* AsGa3P2 [I-4m2, tetragonal]: GFN1-xTB (tight binding) volume per atom 23.0 Å³ per atom
* HfS3SeSn [Pm, monoclinic]: HSE06+D3(BJ) volume per atom 22.5 Å³ per atom